Computed values

amorphous SiO2 with 4.1 OH per nm², reaction [C4H7O2]* + Ru(EtCp)2 → EtCp* + [C4H7O2]Ru(EtCp) (Ru(EtCp)2 = bis(ethylcyclopentadienyl)ruthenium) at a full inhibitor layer of butanoic acid (bound by nPrCOOH + OH* → C4H7O2* + H2O; 3.4 per nm²), 1.45 nm² cell, gas at 10 Pa
functional: transition-state theory on rev-vdW-DF2//r²SCAN+rVV10
remark: not checked against measurements; a higher saddle may lie on the way; from a constrained structure, not a true saddle; one patch of a glass that a learned potential made; the by-product is still bonded; the separated products may be too high; the slab has a lower form; with estimated vibrations
log10(r_net / s⁻¹) per site at 150 °C, competing reactions neglected: -42.6
log10(r_net / s⁻¹) per site at 250 °C, competing reactions neglected: -35.1
log10(r_net / s⁻¹) per site at 350 °C, competing reactions neglected: -29.9

GaN (P63mc), wurtzite structure, in tension along [0001], other stresses relaxed
functional: r2SCAN
remark: on a k-mesh that may miss the band edges
calculated band gap at 12.5% tensile strain: 0.98 eV
calculated band gap at 13.4% tensile strain: 0.93 eV
calculated band gap at 15% tensile strain: 0.89 eV
calculated band gap at 17.5% tensile strain: 1.11 eV